First-principles data

Formula; Case; Functional; Remark; Theoretical mean energy of the majority-spin Mo d level in the gap (above the valence band edge) [eV]; Theoretical bottom of the majority-spin Mo d level in the gap (above the valence band edge) [eV]; Theoretical top of the majority-spin Mo d level in the gap (above the valence band edge) [eV]; Filling of the majority-spin Mo d level in the gap [%]; Share on Mo of the majority-spin Mo d level in the gap [%]
SnO2 (P42/mnm) with Mo on 3.12% of the Sn sites (8.6×10²⁰ cm⁻³); periodic array of neutral dopants, at the undoped r2SCAN lattice, no spin-orbit coupling; r2SCAN; "not checked against measurements; dopant states pin the Fermi level, so the carrier count is an estimate"; 1.27; 1.26; 1.27; 100; 76
ZnO:Mo (P63mc, [Mo] = 1.2×10²¹ cm⁻³, 2.78% of Zn sites); periodic impurity array (q = 0), undoped r2SCAN latt. params., site sym. 3m, w/o SOC; r2SCAN; not checked against measurements; 0.92; 0.9; 0.950; 100; 69